Simulation summary

formula; system; theory; remark; activation energy from the adsorbed reactant [eV]; reverse activation barrier from the separately adsorbed products [eV]; TS energy shift, covered minus clean surface, gas-referenced [eV]
CCHC(CC)CHCHCC(a) → CCHCCHCHCC(a) + C2(a) on oxygen-precovered ruthenium (0001) at 7.9 O nm⁻²; 1.02 nm² cell; RPBE//rev-vdW-DF2; the layer rearranges into a higher form than its reference, and a lower one may exist; 1.45; 0.62; 3.47
*N2H4 → *NH2NH + *H on CH2CHCH2*-precovered Mo(110), 2.7 CH2CHCH2* nm⁻²; 1.12 nm² cell; RPBE//rev-vdW-DF2; -; 0.59; 1.86; 0.62